Computed values

## LaCrC2 [Amm2], at 4 GPa
PBEsol+SOC results
calculated bandgap energy: 0.00 eV